Ti-W compound TiW6 in R-3, rhombohedral, (11-20) facet, 17.6-Å-thick slab | DFT-r2SCAN | electronic density of states near the Fermi level (within about 0.2 eV) 0.620 states/eV per atom